r2SCAN run on tetragonal CuPt₂Co (P4/mmm) finished: volume per atom = 13.5 Å^3/atom
BLYP run on rhombohedral NiBaGe₂ (R-3m) finished: volume per atom = 23.9 Å^3/atom